We ran r2SCAN-L on monoclinic CsRbK2Au2Sb2 in Pm (remark: doubtful: it includes the strain energy of another functional's geometry) and found that its E_f is -0.58 eV per atom. When Al5P3Sb2 in I-4m2 is calculated with r²SCAN, the E_f is -0.48 eV per atom.